[DFT-r2SCAN] hexagonal Au2ZnGa2 in P63/mmc, #194: net magnetization = 0.00 μB per atom
[derived from HSE06, and from the study of doping limits (r2SCAN+rVV10, against HSE06's band edges)] tetragonal ordered Mg0.6Hg0.4Se in I-4m2, #119: Fermi energy range ΔEF between the two doping limits = 1.52 eV
[DFT-r2SCAN] URhGe in Pnma: shear modulus = 42 GPa, Young's modulus (Y) = 113 GPa
[DFT-r2SCAN] L21 ScPd2In, (3 3 1) surface plane: E_surf = 1.39 J m-2
[DFT-r2SCAN] Nd2Rh4In3 in C2/m (remark: 4f moments left out): net magnetization = 0.00 μB per atom
[DFT-HSE06] orthorhombic calcium thiogallate in Cccm, #66: calculated band-gap energy = 3.74 eV; vs expt.: CaGa2S4 (orthorhombic, Fddd): band gap = 4.2 eV
[RPBE] orthorhombic GdVO3 in Pnma, #62, (1 2 1) surface plane: RPBE Ead(CO) = -0.739 eV
[DFT-r2SCAN] LaGaTe2 in Cmcm: E_f = -1.25 eV per atom
[DFT-r2SCAN] ScMoO4 in P2/c: net magnetization = 0.00 μB per atom
[a fit to the RPA's screening (on r2SCAN's bands)] orthorhombic CaLaAlO4 in P212121, #19: inverse range of the dielectric screening = 1.37 Å⁻¹
[DFT-r2SCAN] α-strontium, (1 0 0) surface plane: work function Φ = 2.55 eV; vs expt.: Sr (Fm-3m): work function = 2.74 eV (mean of literature values, surface cleanliness less certain)
[r2SCAN+rVV10] rhombohedral Ca3Bi2Se6 in R-3m, #166, (0001) surface plane: E_surf = 0.14 J m-2
[r2SCAN+rVV10] monoclinic KNaTiO3 in C2/c, #15: volumetric mass density = 3.12 g cm⁻³, signed distance to the hull of all other phases (positive above) = -14 meV/atom, E_coh per atom = 5.30 eV per atom
[r2SCAN+rVV10] triclinic SrCa3La2Sb2O12 in P1, #1: volumetric mass density = 5.56 g cm⁻³, signed distance to the hull of all other phases (positive above) = -15 meV/atom, E_coh per atom = 5.80 eV per atom
[r2SCAN, from the Fermi surface] orthorhombic NbCuAl in Amm2, #38: mean plasma energy ħω_p = 2.29 eV
[r2SCAN+rVV10] monoclinic TiNb2C2 in C2/c, #15: cell volume per atom = 12.8 Å^3/atom
[DFT-r2SCAN] orthorhombic Co6Ge2Si in Amm2, #38, (1 3 1) surface plane: E_surf = 1.57 J m-2
[r2SCAN+rVV10] CeSbSe in P4/nmm: E_f = -1.66 eV per atom
[r2SCAN+rVV10] InF3 in R-3c: volumetric mass density = 5.10 g cm⁻³, E_coh per atom = 4.16 eV per atom; vs expt.: density = 4.39 g/cm³ (hexagonal, 298 K), cohesive energy = 4.31 eV per atom (heats of formation)
[r2SCAN+rVV10] monoclinic Li4Sr3Si2N6 in C2/m, #12: STH level depth = 0.64 eV, self-trapping energy EST of a hole = 0.02 eV
[DFT-r2SCAN] triclinic Tm7Ta8VC16 in P-1, #2, without spin polarization: cell volume per atom = 12.4 Å^3/atom
[DFT-r2SCAN] orthorhombic SrAcRh in Pnma, #62, (0 0 1) surface plane: E_surf = 0.49 J m-2
[derived from a search for surface states (r2SCAN)] GaGeO3 in P-31m (remark: may differ on a face or cut of like energy): semi-local surface gap normalised to the bulk value, Eg,surf/Eg,bulk = 93 %
[DFT-r2SCAN] tetragonal Pd5InAs in P4/mmm, #123, (0 0 1) surface plane: work function Φ = 5.17 eV
[r2SCAN, from the Fermi surface] Y2Cu3Si in Pmm2: mean plasma energy ħω_p = 4.77 eV
[a learned potential, on slabs that it relaxed and DFT didn't] Hf3SnO8 in P2: area-weighted surface energy of the Wulff shape (MLIP-relaxed slabs, no DFT relaxation) = 1.74 J m-2, Wulff area fraction of the main facet family from slabs relaxed with a machine-learning potential but not with DFT = 30 %, flatness of the equilibrium crystal shape from slabs relaxed with a machine-learning potential rather than DFT = 1.1, equilibrium crystal shape (ECS) elongation from MLFF-relaxed slabs without DFT relaxation = 1.03, ECS sphericity from MLFF-relaxed slabs without DFT relaxation = 0.94
[DFT-r2SCAN] tetragonal ordered Ge0.25Si0.75 in P-4m2, #115, interstitial Zn atom (Zn_i): binding energy of a single interstitial Zn atom = -2.31 eV, voltage for inserting one zinc atom = -1.15 V, change in cell volume induced by one extra zinc atom = 10.8 Å^3, change in total magnetic moment of the cell on adding one Zn atom = 0.00 μ_B
[DFT-r2SCAN] trigonal Sc2Zr3N4 in P-3m1, #164, neutral N vacancy (V_N): change in total cell magnetization due to one vacancy = -3.09 μ_B
[DFT-r2SCAN] orthorhombic AgIn5S8 in Pmma, #51: net magnetization = 0.00 μB per atom
[r2SCAN, against HSE06's band edges] o-zirconium(IV) nitride, interstitial H atom (H_i): donor level below the CBM = 0.19 eV, deepest defect transition level, from the nearer of the VBM and CBM = 0.19 eV, acceptor ionization energy ΔEA from the valence band edge = 1.80 eV, E_f(H_i⁺, EF = E_VBM) = -0.32 eV
[DFT-HSE06] orthorhombic Cs2CuNbSe4 in Fddd, #70: calculated minimum direct band gap = 2.91 eV, calculated band gap with SOC = 2.50 eV
[DFT-r2SCAN] hexagonal Sr5Al6 in P-6m2, #187, interstitial N atom (N_i): change in total magnetic moment of the cell on adding one N atom = 0.00 μ_B